Simulation summary

Crystal, Symmetry, System, Method, Remark, Result, measured
monoclinic Cu₈NbV₃, C2/m, -, PET-OMat-S (machine-learned potential), -, polycrystalline shear wave velocity 2.460 km/s; Debye temperature derived from elastic moduli 353.4 K, -
orthorhombic Au₃Sn₂, Fdd2, -, OFR2, doubtful: it includes the strain energy of another functional's geometry, enthalpy of formation -0.08 eV atom⁻¹, -
(112̄0) rhombohedral Be₂MgS₅Zn₂ surface, R3m, film thickness 5.5 Å, r2SCAN, -, surface energy σ 0.54 J m-2, -
(110) monoclinic CFLaN₂ surface, P2₁/m, film thickness 6.3 Å, PBEsol, "doubtful: the cells may differ in a second way, such as a distortion that only some of them made, so their differences needn't come from the stated change", conduction band minimum below the vacuum level 2.08 eV, -
orthorhombic HfMoO₁₆Zr₆, I222, -, LDA, doubtful: it includes the strain energy of another functional's geometry, alloy formation enthalpy from the C222 parent compounds HfZr₃O₈ and MoZr₃O₈ 3.039 meV per atom, -
BaMgCu, P4/nmm, "(101) surface, 7.8 Å film", r2SCAN, -, vacuum work function 3.26 eV, -
CsRb3Cd2Sn2, Pm, "neutral Sn vacancy (8-fold site), 32-atom cell, from the pure elements", MACE-MPA-0 (machine-learned potential), -, defect formation energy 1.00 eV, -
tetragonal Ca₂MgPd₃Sb₄, P4̄m2, "V_Sb⁰ center (site 1 of 3), 30-atom simulation cell", r2SCAN, -, average displacement of first-nearest-neighbor atoms away from the defect site 0.080 Å; largest host-atom relaxation distance 0.237 Å, -
triclinic Mg₂Pd₈Pt₃, P1̄, "Pt_Pd⁰ center (next to 2 Mg, 8 Pd and 2 Pt), 26-atom simulation cell", vdW-DF-cx, -, mean density of states in a window of roughly ±0.4 eV centred on EF 1.095 states/eV per atom, -
LuCuAs2, P4/nmm, "Mn substituting for Cu, 1 in 8", PBEsol, -, mean density of states in a window of roughly ±0.4 eV centred on EF 0.251 states/eV per atom; spin polarisation near the Fermi level 5.16 %; total spin magnetic moment of the cell 4.257 μ_B; largest local magnetic moment (spin contribution) 3.332 μ_B, -
(110) cubic Cs₂F₆IrK surface, Fm3̄m, film thickness 12.8 Å, optPBE-vdW, doubtful: it includes the strain energy of another functional's geometry, surface energy σ 0.51 J m-2, -
tetragonal Cl₂CsK₄O₂Rb, P4/m, -, HSE06, -, polycrystalline shear modulus in the Voigt-Reuss-Hill approximation 11.57 GPa; Young's modulus (Voigt–Reuss–Hill average) 31.32 GPa; Hill-averaged Poisson ratio 0.354; isotropic aggregate VP 4.362 km/s; polycrystalline shear wave velocity 2.074 km/s; Debye temperature derived from elastic moduli 224.8 K, -
ZrSnS4, P21, -, PET-OMAD-S (machine-learned potential), -, enthalpy of formation -0.89 eV atom⁻¹, -
In8Sn3, C2/m, "(110) surface, 8.7 Å film", HSE06, -, vacuum work function 3.94 eV, -
rhombohedral Al₂Te₆Zn₃, R3, "V_Zn⁰ center, 33-atom simulation cell", HSE06, doubtful, computed widest band gap in the vicinity of the Fermi level 1.278 eV, -
(112̄0) hexagonal AuPSr surface, P6₃/mmc, film thickness 8.6 Å, LDA, -, valence band maximum below the vacuum level 3.84 eV, -
IrCoCu2Al6, P3m1, -, HSE06, -, elastic tensor component C33 305.6 GPa; elastic tensor component C44 79.40 GPa; Hill-averaged Poisson ratio 0.241, -
ZrTiSb2, P21, "(001) surface, 11.0 Å film", HSE06, -, computed electronic band gap 0.00 eV, -
LiH3NI, P21, "neutral H vacancy (site 3 of 3), 24-atom cell", HSE06+D3(BJ), -, computed highest occupied to lowest unoccupied eigenvalue gap 2.547 eV; total spin magnetic moment of the cell 1 μ_B, -
alpha-quartz GeO₂, P3₁21, "Bi_Ge center, on 1 of 9 sublattice sites", HSE06, -, computed widest band gap in the vicinity of the Fermi level 2.278 eV; computed highest occupied to lowest unoccupied eigenvalue gap 1.351 eV; total spin magnetic moment of the cell 1 μ_B; largest local magnetic moment (spin contribution) 0.247 μ_B, "undoped GeO2 (hexagonal, quartz type, P3121): band gap = 6.6 eV"
(010) triclinic Nb₃TaTi₂ surface, P1̄, film thickness 10.7 Å, r²SCAN-L, doubtful: it includes the strain energy of another functional's geometry, surface energy σ 2.25 J m-2, -
hexagonal AgAs₂AuCa₂, P6̄m2, -, PBEsol, -, mean density of states in a window of roughly ±0.2 eV centred on EF 0.055 states/eV per atom; polycrystalline shear modulus in the Voigt-Reuss-Hill approximation 33.27 GPa; Young's modulus (Voigt–Reuss–Hill average) 85.37 GPa; elastic tensor component C11 155.1 GPa; elastic tensor component C12 81.49 GPa; elastic tensor component C13 28.06 GPa, -
orthorhombic Co₃GeNiSi, Pmn2₁, -, mTASK, -, mean density of states in a window of roughly ±0.4 eV centred on EF 0.519 states/eV per atom; spin polarisation near the Fermi level -34.86 %; largest local magnetic moment (spin contribution) 1.286 μ_B, -
(010) orthorhombic BeN₂Si surface, -, film thickness 5.7 Å, HSE06, -, average nearest-neighbor distance ⟨dNN⟩ 1.622 Å; slab thickness between the outermost nuclei 4.648 Å; minimum atomic pair distance r_min 1.590 Å, -
monoclinic Bi₄Ga₃SiSn₄, Cm, -, HSE06, -, cell volume per atom 25.6 A^3/atom, -
MgLa2SiO6, I4/m, -, MGGAC, -, computed widest band gap in the vicinity of the Fermi level 4.145 eV; computed highest occupied to lowest unoccupied eigenvalue gap 4.145 eV, -
monoclinic Ag₃Al₅Cu₂, Cm, "Ag_Al⁰ center (next to 5 Ag, 6 Al and 1 Cu), 30-atom simulation cell", MGGAC, -, mean density of states in a window of roughly ±0.4 eV centred on EF 0.219 states/eV per atom, -
NbCrN, P4/nmm, "B substituting for N, 1 in 8", r2SCAN, -, a-axis length 3.028 Å; c-axis lattice parameter 7.353 Å; average nearest-neighbor distance at the 6-coordinate dopant site 2.163 Å; ΔV_atom/V_atom 1.196 %, -
(110) cubic AlFe₂Mo surface, Fm3̄m, film thickness 8.2 Å, PBEsol, not the ground state, surface energy σ 2.56 J m-2, -
(112̄0) rhombohedral FeLa₂O₆Sn surface, R3̄, film thickness 5.8 Å, HSE06, not the ground state, conduction band minimum below the vacuum level 3.67 eV, -
orthorhombic Al₂Ti, Cmmm, "Ag_Al center (site 1 of 3), on 1 of 24 sublattice sites", HSE06, -, substitution energy 0.70 eV, -
trigonal BaCuLa₂, P3̄m1, -, PET-OMat-S (machine-learned potential), -, elastic tensor component C11 16.90 GPa; elastic tensor component C12 22.55 GPa; elastic tensor component C13 13.65 GPa; elastic tensor component C33 28.61 GPa; elastic tensor component C44 7.24 GPa, -